Formula & Space group & Method & Second-order elastic constant C$_{33}$ [GPa] & Second-order elastic constant C$_{44}$ [GPa] & Hill-averaged Poisson ratio & Longitudinal acoustic velocity (polycrystalline average) [km s⁻¹] & Isotropic aggregate V$_S$ [km s⁻¹] & θ$_D$ from elastic constants [K] \\
\hline
rhombohedral In$_4$IrRh$_2$ & R$\bar{3}$m & DFT (PBEsol) & 235.0 & 47.80 & 0.330 & 4.436 & 2.233 & 284.0 \\